According to LAK ΔSCF on r²SCAN geometries, a Ga atom (neighbours O at 1.84, 1.90, 1.94, 1.96 and 2.03 Å; nearest metal Ga at 2.92 Å; 2.51 Å from the defect) at interstitial H (charge +1; as a hydroxyl; nearest metals Ga at 2.5 Å, Ga at 2.5 Å, Ga at 2.7 Å, Ga at 2.7 Å and Ga at 2.8 Å) in In-Ga-Zn oxide (amorphous, 1:4:1 metal atomic ratio) (remark: not checked against measurements; a learned potential made the glass; without the cell's charged background, about 0.2 eV higher per unit of positive charge) has a Ga 2p binding energy relative to the average for gallium in the defect-free film of 0.32 eV. According to r²SCAN ΔSCF, a Ga atom (neighbours O at 1.83, 1.83 and 1.86 Å; H at 1.67 Å; nearest metal In at 3.02 Å; 1.67 Å from the defect) at an O vacancy holding one H (charge +1; as H on metal; the missing O was bonded to 2 In, 1 Ga and 1 Zn; nearest metals Ga at 1.7 Å, Zn at 2.0 Å, In at 2.6 Å, In at 2.9 Å and Ga at 3.2 Å) in amorphous InGaZnO4 of low density (5.53 g/cm³) (remark: not checked against measurements; a learned potential made the glass; without the cell's charged background, about 0.2 eV higher per unit of positive charge) has a Ga 2p binding energy relative to the average for gallium in the defect-free film of 0.62 eV. At the HSE06 ΔSCF on r²SCAN geometries level, a Ga atom (with a share of the trapped electrons; neighbours O at 1.87, 1.90 and 1.94 Å; nearest metal Ga at 2.38 Å; 2.24 Å from the defect) at interstitial H (charge -1; as a hydroxyl; nearest metals Ga at 2.2 Å, Ga at 2.4 Å, Zn at 2.4 Å, Zn at 2.6 Å and Zn at 2.7 Å) in amorphous Ga-Zn-O with Ga:Zn = 1:1 (remark: not checked against measurements; a learned potential made the glass; metals trap two of the electrons, and in HSE06 such forms are almost never as stable as charge +1; includes a lasting rearrangement of the glass; without the cell's charged background, about 0.2 eV higher per unit of positive charge) shows a Ga 2p binding energy relative to the average for gallium in the defect-free film of -0.23 eV. According to LAK ΔSCF on r²SCAN geometries, the nearest metal to an H on metal at interstitial H (charge -1) in amorphous In-Ga-Zn oxide (In:Ga:Zn = 2:2:1) (remark: not checked against measurements; a learned potential made the glass; without the cell's charged background, about 0.2 eV higher per unit of positive charge; some sites include a lasting rearrangement of the glass; most sites probably have a lower form) has a Ga 2p XPS binding-energy shift from the element's average in the defect-free film (mean over 10 Ga-occupied sites) of -0.13 eV, a lowest shift in Ga 2p core-electron binding energy (ΔCEBE) among 10 gallium sites, measured from the gallium mean in the defect-free film of -0.43 eV, a Ga 2p core-level binding energy shift relative to the Ga average in the defect-free film (maximum over 10 sites where the atom is Ga) of 0.31 eV, a site-averaged gallium 2p core-electron binding energy shift (ΔCEBE) for the 3 sites bonded to 3 oxygen and 1 hydrogen atoms, relative to the gallium mean in the defect-free film of -0.05 eV, a site-averaged gallium 2p core-electron binding energy shift (ΔCEBE) for the 6 sites bonded to 4 oxygen and 1 hydrogen atoms, relative to the gallium mean in the defect-free film of -0.13 eV and a Zn 2p XPS binding-energy shift from the element's average in the defect-free film (mean over 7 Zn-occupied sites) of -0.02 eV. At the LAK ΔSCF on r²SCAN geometries level, a Ga atom (neighbours O at 1.81, 1.86, 1.88 and 1.96 Å; nearest metal Ga at 3.17 Å; 2.65 Å from the defect) at interstitial H (charge +1; as a hydroxyl; nearest metals Ga at 2.3 Å, Ga at 2.6 Å, Ga at 2.7 Å, Ga at 2.8 Å and Ga at 2.9 Å) in amorphous Ga2O3 (remark: not checked against measurements; a learned potential made the glass; includes a lasting rearrangement of the glass; without the cell's charged background, about 0.2 eV higher per unit of positive charge) shows a Ga 2p binding energy relative to the average for gallium in the defect-free film of 0.70 eV. At the r²SCAN ΔSCF level, a metal with a share of the trapped electrons at interstitial H (charge -1; with two electrons trapped on metals) in amorphous In-Ga-Zn oxide (In:Ga:Zn = 3:1:1) (remark: not checked against measurements; a learned potential made the glass; without the cell's charged background, about 0.2 eV higher per unit of positive charge; most sites may ionize in a larger cell; some sites include a lasting rearrangement of the glass; most sites are probably less stable than at charge +1) shows a Ga 2p XPS binding-energy shift from the element's average in the defect-free film (mean over 5 Ga-occupied sites) of -0.65 eV, a lowest shift in Ga 2p core-electron binding energy (ΔCEBE) among 5 gallium sites, measured from the gallium mean in the defect-free film of -0.87 eV and a Ga 2p core-level binding energy shift relative to the Ga average in the defect-free film (maximum over 5 sites where the atom is Ga) of -0.22 eV. According to LAK ΔSCF on r²SCAN geometries, a Ga atom (neighbours O at 1.85, 1.91, 1.96, 1.98 and 2.00 Å; nearest metal Zn at 2.95 Å; 2.64 Å from the defect) at interstitial H (charge +1; as a hydroxyl; nearest metals Zn at 2.4 Å, In at 2.5 Å, Ga at 2.6 Å, Ga at 2.9 Å and In at 2.9 Å) in In-Ga-Zn oxide (amorphous, 3:1:2 metal atomic ratio) (remark: not checked against measurements; a learned potential made the glass; includes a lasting rearrangement of the glass; without the cell's charged background, about 0.2 eV higher per unit of positive charge) has a Ga 2p binding energy relative to the average for gallium in the defect-free film of -0.50 eV. At the r²SCAN ΔSCF level, a P(Ga) center in zinc-blende gallium phosphide (charge +2, atom: Ga with 4 P at 2.34 to 2.44 Å, 3.9 Å from the defect) (remark: such values missed their lab check, which had only other elements) shows a ΔBE(Ga 2p) vs. defect-free bulk of 0.65 eV, an initial-state contribution to the Ga 2p core-level shift relative to the perfect crystal of 0.66 eV and a final-state contribution to the Ga 2p core-level shift relative to the perfect crystal of -0.01 eV. At the r²SCAN ΔSCF on HSE06 geometries level, a Ga atom (bonded to 4 O at 1.85 to 2.00 Å; 1.8 Å from the defect's centre; 0.8 Å into the amorphous Al2O3 from the interface) at an O vacancy with added 2 H (charge +4; 0.7 Å into the amorphous InGa3Zn2O8 from the interface) in a stack of amorphous Al2O3 on amorphous InGa3Zn2O8 (remark: atoms' shifts narrowly missed their lab check; one small model of the interface; includes a wider rearrangement of the stack; the passivant doesn't stay bonded at the defect) shows a defect-induced shift in the Ga 2p binding energy of the same atom of 1.20 eV. According to HSE06 ΔSCF on r²SCAN geometries, a Ga atom (neighbours O at 1.87, 1.87, 1.94 and 1.95 Å; H at 1.68 Å; nearest metal Ga at 2.83 Å; 1.68 Å from the defect) at an O vacancy holding two H (charge 0; as two H on metals; the missing O was bonded to 2 Ga and 2 Zn; nearest metals Zn at 1.8 Å, Ga at 2.0 Å, Ga at 2.1 Å, Zn at 2.3 Å and Ga at 3.3 Å) in amorphous Ga-Zn oxide (Ga:Zn = 5:1) (remark: not checked against measurements; a learned potential made the glass) has a Ga 2p binding energy relative to the average for gallium in the defect-free film of -0.22 eV. According to LAK ΔSCF on r²SCAN geometries, a Ga atom (neighbours O at 1.81, 1.86 and 1.92 Å; H at 1.55 Å; nearest metal Zn at 2.99 Å; 1.55 Å from the defect) at an O vacancy holding one H (charge -1; as H on metal; the missing O was bonded to 3 In and 1 Ga; nearest metals Ga at 2.3 Å, In at 2.3 Å, In at 2.4 Å, In at 2.5 Å and Zn at 3.1 Å) in In-Ga-Zn oxide (amorphous, 1:2:1 metal atomic ratio) (remark: not checked against measurements; a learned potential made the glass; it may ionize in a larger cell; metals trap two of the electrons, and in HSE06 such forms are almost never as stable as charge +1; includes a lasting rearrangement of the glass; without the cell's charged background, about 0.2 eV higher per unit of positive charge) has a Ga 2p binding energy relative to the average for gallium in the defect-free film of -0.10 eV. According to HSE06 ΔSCF on r²SCAN geometries, a Ga atom (with a share of the trapped electrons; neighbours O at 1.83, 1.86 and 1.92 Å; nearest metal Ga at 2.40 Å; 1.61 Å from the defect) at an O vacancy holding one H (charge -1; as H on metal; the missing O was bonded to 3 Ga; nearest metals Ga at 1.6 Å, Ga at 1.8 Å, Ga at 2.1 Å, Ga at 3.4 Å and Ga at 3.6 Å) in In-Ga-Zn oxide (amorphous, 1:3:2 metal atomic ratio) (remark: not checked against measurements; a learned potential made the glass; metals trap two of the electrons, and in HSE06 such forms are almost never as stable as charge +1; without the cell's charged background, about 0.2 eV higher per unit of positive charge) has a Ga 2p binding energy relative to the average for gallium in the defect-free film of -1.02 eV. At the HSE06 ΔSCF on r²SCAN geometries level, a Ga atom (with a share of the trapped electrons; neighbours O at 1.88, 1.89 and 1.90 Å; nearest metal Ga at 2.56 Å; 1.6 Å from the defect) at an O vacancy (charge 0; the missing O was bonded to 2 Ga and 1 Zn; nearest metals Ga at 1.6 Å, Ga at 1.6 Å, Zn at 2.9 Å, Zn at 3.4 Å and Zn at 3.4 Å) in amorphous Ga-Zn-O with Ga:Zn = 1:2 (remark: not checked against measurements; a learned potential made the glass; includes a lasting rearrangement of the glass) shows a Ga 2p binding energy relative to the average for gallium in the defect-free film of -0.21 eV. According to r²SCAN ΔSCF, a Ga atom (neighbours O at 1.87, 1.90, 1.91, 1.93 and 2.29 Å; nearest metal Ga at 3.10 Å; 3.94 Å from the defect) at an O vacancy (charge +2; the missing O was bonded to 1 In and 2 Ga; nearest metals In at 2.1 Å, Ga at 2.2 Å, Ga at 2.3 Å, Ga at 2.7 Å and Ga at 3.2 Å) in amorphous In-Ga-O with In:Ga = 1:1 (remark: not checked against measurements; a learned potential made the glass; includes a lasting rearrangement of the glass; without the cell's charged background, about 0.2 eV higher per unit of positive charge) has a Ga 2p binding energy relative to the average for gallium in the defect-free film of -0.06 eV. According to HSE06 ΔSCF, a Ga atom (bonded to 4 N at 1.94 to 1.95 Å; 6.1 Å into the GaN from the interface at the Ga face (0001) of GaN) in a stack of Al₂SiO₅ layer on the (0001) surface of GaN (remark: atoms' shifts narrowly missed their lab check; one small model of the interface) has a Ga 2p BE shift (reference: mean peak position inside the GaN) of 0.00 eV. At the r²SCAN ΔSCF on HSE06 geometries level, a Ga atom (bonded to 4 O at 1.79 to 1.85 Å; 3.1 Å from the defect's centre; 2.1 Å into the amorphous InGa3Zn2O8 from the interface) at C on O's site with added H (charge +3; 0.7 Å into the amorphous InGa3Zn2O8 from the interface) in a stack of a-HfO₂ on a-InGa₃Zn₂O₈ (remark: atoms' shifts narrowly missed their lab check; one small model of the interface; includes a wider rearrangement of the stack; atoms move off their sites; a lower structure may be missing) shows a Ga 2p core-electron binding energy shift (ΔCEBE), zeroed at the interior average of the amorphous InGa₃Zn₂O₈ film without the defect of 0.22 eV. At the HSE06 ΔSCF on r²SCAN geometries level, Al on Ga's site next to interstitial N in wurtzite GaN (P63mc) (charge -1, atom: Ga with 4 N at 1.80 to 1.96 Å, 1.8 Å from the defect) (remark: such values missed their lab check, which had only other elements) shows a ΔBE(Ga 2p) vs. defect-free bulk of -0.88 eV. According to LAK ΔSCF on r²SCAN geometries, a Ga atom (with a share of the trapped electrons; neighbours O at 1.87, 1.91 and 1.93 Å; nearest metal In at 2.68 Å; 1.56 Å from the defect) at an O vacancy holding one H (charge -1; as H on metal; the missing O was bonded to 3 In and 1 Ga; nearest metals Ga at 1.6 Å, In at 1.7 Å, In at 2.3 Å, In at 2.5 Å and Ga at 3.7 Å) in In-Ga-Zn oxide (amorphous, 3:2:1 metal atomic ratio) (remark: not checked against measurements; a learned potential made the glass; it may ionize in a larger cell; metals trap two of the electrons, and in HSE06 such forms are almost never as stable as charge +1; without the cell's charged background, about 0.2 eV higher per unit of positive charge) has a Ga 2p binding energy relative to the average for gallium in the defect-free film of -0.92 eV. According to HSE06 ΔSCF, a Ga atom (bonded to 4 O at 1.80 to 1.89 Å; 6.4 Å into the amorphous InGaZnO4 from the interface) in a stack of a-SiO₂/a-InGaZnO₄ stack (model 2) (remark: atoms' shifts narrowly missed their lab check; one small model of the interface) has a core-level shift (CLS) of Ga 2p from its mean binding energy at interior sites of the amorphous InGaZnO₄ of -0.03 eV. According to r²SCAN ΔSCF, a Ga atom (neighbours O at 1.83, 1.84 and 1.91 Å; H at 1.55 Å; nearest metal Zn at 3.05 Å; 1.55 Å from the defect) at an O vacancy holding two H (charge 0; as two H on metals; the missing O was bonded to 3 Ga; nearest metals Ga at 1.9 Å, Ga at 2.0 Å, Ga at 2.4 Å, Ga at 3.3 Å and Ga at 3.4 Å) in amorphous Ga-Zn-O with Ga:Zn = 2:1 (remark: not checked against measurements; a learned potential made the glass) has a Ga 2p binding energy relative to the average for gallium in the defect-free film of 0.06 eV. At the HSE06 ΔSCF on r²SCAN geometries level, a Ga atom (with a share of the trapped electrons; neighbours O at 1.89, 1.92 and 1.97 Å; nearest metal Ga at 2.41 Å; 1.69 Å from the defect) at an O vacancy holding one H (charge -1; as H on metal; the missing O was bonded to 1 In, 2 Ga and 1 Zn; nearest metals Ga at 1.7 Å, Ga at 1.7 Å, Zn at 1.9 Å, In at 2.6 Å and Ga at 3.2 Å) in In-Ga-Zn oxide (amorphous, 1:3:6 metal atomic ratio) (remark: not checked against measurements; a learned potential made the glass; metals trap two of the electrons, and in HSE06 such forms are almost never as stable as charge +1; without the cell's charged background, about 0.2 eV higher per unit of positive charge) shows a Ga 2p binding energy relative to the average for gallium in the defect-free film of -0.19 eV. At the LAK ΔSCF on r²SCAN geometries level, a Ga atom (with a share of the trapped electrons; neighbours O at 1.86, 1.88 and 1.89 Å; nearest metal Ga at 2.56 Å; 1.65 Å from the defect) at an O vacancy (charge 0; the missing O was bonded to 4 Ga; nearest metals Ga at 1.3 Å, Ga at 1.6 Å, Ga at 2.3 Å, Ga at 2.3 Å and Ga at 3.4 Å) in amorphous In-Ga-O with In:Ga = 1:5 (remark: not checked against measurements; a learned potential made the glass) shows a Ga 2p binding energy relative to the average for gallium in the defect-free film of -0.54 eV. At the r²SCAN ΔSCF level, a Ga atom (with a share of the trapped electrons; neighbours O at 1.88, 1.97, 1.98 and 1.99 Å; nearest metal Ga at 2.72 Å; 1.74 Å from the defect) at an O vacancy (charge 0; the missing O was bonded to 1 In and 2 Ga; nearest metals Ga at 1.6 Å, Ga at 1.7 Å, In at 2.2 Å, In at 3.3 Å and Ga at 3.5 Å) in amorphous In-Ga-O with In:Ga = 1:2 (remark: not checked against measurements; a learned potential made the glass) shows a Ga 2p binding energy relative to the average for gallium in the defect-free film of -0.21 eV. According to HSE06 ΔSCF on r²SCAN geometries, a Ga atom (neighbours O at 1.84, 1.85 and 1.87 Å; H at 1.64 Å; nearest metal Zn at 3.01 Å; 1.64 Å from the defect) at an O vacancy holding two H (charge +2; as one H on metal and a hydroxyl; the missing O was bonded to 1 In, 1 Ga and 1 Zn; nearest metals Zn at 1.7 Å, Ga at 2.0 Å, In at 2.8 Å, Zn at 3.3 Å and Zn at 3.3 Å) in In-Ga-Zn oxide (amorphous, 5:1:6 metal atomic ratio) (remark: not checked against measurements; a learned potential made the glass; without the cell's charged background, about 0.2 eV higher per unit of positive charge) has a Ga 2p binding energy relative to the average for gallium in the defect-free film of 0.28 eV.